According to r2SCAN, palladium at the coincidence-lattice interface of molybdenum (110) with the nitrogen-terminated (111) face of TiN (one solute per 0.98 nm² of interface, lattice-matched at 14:13 surface cells with a 0.8° twist, mismatch strain of 0.2% and -2.7% taken up by TiN) (remark: not checked against measurements; an idealized interface, with no sites tried inside the TiN; the fracture surfaces are metastable) has a surface segregation energy E$_{seg}$^surf relative to substitution in bulk Mo, solute on the Mo fracture surface (negative if bound) of -1.95 eV.

At the r2SCAN level, Ir at a Σ17(530)[001] STGB of bcc Mo (one solute per 0.87 nm² of boundary area) (remark: not checked against measurements) shows a free-surface segregation energy, ΔE$_{seg}$^FS, relative to substitutional solute in bulk Mo, for the lowest-energy site on either fracture surface (negative = segregation favored) of -1.12 eV.

At the r2SCAN level, germanium at the coincidence-lattice interface of molybdenum (110) with the (0001) face of β-phase Si$_3$N$_4$ (one solute per 1.05 nm² of interface, lattice-matched at 15:2 surface cells with a 19.5° twist, mismatch strain of 3.6% and 1.5% taken up by Si$_3$N$_4$) (remark: not checked against measurements; an idealized interface, with no sites tried inside the Si3N4; the fracture surfaces are metastable) shows a surface segregation energy E$_{seg}$^surf relative to substitution in bulk Mo, solute on the Mo fracture surface (negative if bound) of -1.79 eV.